DFT results

r²SCAN gives In2ScY (P4/mmm, #123) an ε1 at 633 nm of 5.0 and an imaginary dielectric function ε2(633 nm) of 18.
r²SCAN predicts that AlNb2TaB8 (P6/mmm, #191) has an ε1 at 633 nm of -6.2 and an imaginary dielectric function ε2(633 nm) of 22.
r²SCAN predicts that Y4CNS2 (P2/m) has an ε1 at 633 nm of 6.5 and an imaginary dielectric function ε2(633 nm) of 2.5.
r²SCAN gives Al3RuHf (Pm-3m, #221) an ε1 at 633 nm of 2.0 and an imaginary dielectric function ε2(633 nm) of 21.